Computed values

According to DFT (r2SCAN), Sc2HfTiSn2 (space group P-4m2) has a magnetic moment per atom of 0.00 μB/atom. At the DFT (r2SCAN) level, PbSi3Ti2 (space group Pmmn) shows a magnetic moment per atom of 0.00 μB/atom. At the DFT (r2SCAN) level, AlCoFe6 (space group R-3m) shows a magnetic moment per atom of 2.13 μB/atom. According to optB86b-vdW, SiTe (space group R3m) has a magnetic moment per atom of 0.00 μB/atom. According to r²SCAN+rVV10, In2Te (space group P-3m1) has a magnetic moment per atom of 0.00 μB/atom. According to DFT (r2SCAN), BaCa6Mg6 (space group R3m) has a magnetic moment per atom of 0.00 μB/atom. At the r²SCAN+U level, BaCuO7V2 (space group Pnma) (remark: the magnetic order is undecided) shows a magnetic moment per atom of 0.09 μB/atom. According to r²SCAN+rVV10, AuBi4Rh (space group P4/mmm) has a magnetic moment per atom of 0.00 μB/atom. According to DFT (r2SCAN), Ba2LaPt (space group P4/nmm) has a magnetic moment per atom of 0.03 μB/atom. At the PBE0 level, CsCl-type thallous chloride shows a magnetic moment per atom of 0.00 μB/atom. According to r²SCAN+rVV10, schiavinatoite (BNbO4) has a magnetic moment per atom of 0.00 μB/atom. According to r²SCAN+rVV10, MgSe3Zn2 (space group Cmc21) has a magnetic moment per atom of 0.00 μB/atom. At the DFT (r2SCAN) level, Cu3Au-type TiZn3 shows a magnetic moment per atom of 0.00 μB/atom. At the r²SCAN+rVV10 level, Ho3Mg8 (space group R-3m) (remark: 4f moments left out) shows a magnetic moment per atom of 0.00 μB/atom. According to DFT (r2SCAN), Ca2O6RuTb (space group P21/c) (remark: 4f moments left out) has a magnetic moment per atom of 0.00 μB/atom. At the vdW-DF-cx level, Sb2OS2 (antimony oxysulfide) (space group P4/nmm) shows a magnetic moment per atom of 0.00 μB/atom.